C54 TiSi2(001) / 4 atomic planes of hcp Ti(0001) / C54 TiSi2(001) junction, bottom to top, 7:19:7 surface-cell matching, strain up to 1.2%, close-packed rows rotated by 11° then 11° from one crystal to the next, a < b < c | RPBE (remark: the same calculation in r2SCAN missed its lab check; an idealized interface; a lower structure may exist) | work of adhesion per unit area between titanium and the upper TiSi2 crystal: 3.26 J m-2
coincidence interface of Cu(111) with bcc Ta(110), 14:10 interface supercell, azimuthal rotation 10.2°, misfit strain of 3.1% and -2.7% taken up by Ta | RPBE (remark: the same calculation in r2SCAN missed its lab check; an idealized interface) | work of adhesion, Wad: 2.77 J m-2